DFT results

Crystal & Space group & Method & Energy of mixing from NbVC and WVC in the P3m1 structure [meV/atom] \\
\hline
C3 Nb2 V3 W1 & R3 & GGA-PBEsol & -14.15 \\